First-principles data

Zr₂FeAl₃ (R3̄m), noncoplanar tetrahedral spin state
functional: GGA-PBEsol
mean nearest-neighbour distance: 2.701 angstrom

Ni₃In₂Se₂ shandite, +0.5% [11̄00] uniaxial strain
functional: GGA-PBEsol
average DOS within approximately ±0.2 eV of the Fermi level: 0.536 states/eV per atom
E_strain: 0.101 meV/atom
axial stress under uniaxial loading (tensile positive): 0.422 GPa